First-principles data

formula	symmetry	theory	result
C₆H₅Cl₂NO	P2₁/c	r²SCAN with spin–orbit coupling	valence spin splitting 0.00 meV; valence spin splitting coefficient α 0.00 eV Å; conduction spin splitting 0.00 meV; conduction spin splitting coefficient α 0.00 eV Å
Mg₃HfCo₈	P3m1	r²SCAN	log moment slope with log volume 0.80; hydrostatic bulk modulus 138 GPa
Co₅Ni	C2/m	r²SCAN	elastic constant (C44) 159 GPa; elastic constant (C55) 88.2 GPa; elastic constant (C66) 149 GPa; elastic constant (C15) 52.1 GPa; elastic constant (C25) -1.1 GPa; elastic constant (C35) -49.6 GPa
La3ScSb2	Immm	r²SCAN+rVV10	net moment 0.5 μB per atom
YMgCo	Cmcm	r²SCAN	nearest neighbours (Co–Co) 2.23 Å; nearest neighbours (Y–Co) 2.91 Å; nearest neighbours (Mg–Co) 2.99 Å
VCuZn	Cmme	r²SCAN	mean Bader basin volume (V) 12.1 Å³; mean Bader basin volume (Cu) 13.3 Å³; mean Bader basin volume (Zn) 13.0 Å³
TlUWO6	Imma	HSE06	calculated band gap 2.6 eV
Hf4CoGe	P4/mcc	r²SCAN	magnetisation 0.008 T; spin polarisation at Fermi level 3 %